Computed values

BaTiO3 in Amm2, at 4 GPa / PET-MAD-S 1.6 (machine-learned potential) / enthalpy with the Pm-3m phase taken as zero -3.48 meV per atom
α-Sn in Fd-3m, at 0.5 GPa / DFT (LDA) (remark: doubtful) / enthalpy with the Pm-3m phase taken as zero -10.86 meV per atom
cubic perovskite barium zirconate, at 8 GPa, starting from the P4mm structure / PET-OMat-S (machine-learned potential) / enthalpy with the Pm-3m phase taken as zero 0.00 meV per atom
tetragonal SrSnO3 in I4/mcm, at 7.5 GPa / MACE-MPA-0 (machine-learned potential) / enthalpy with the Pm-3m phase taken as zero -43.12 meV per atom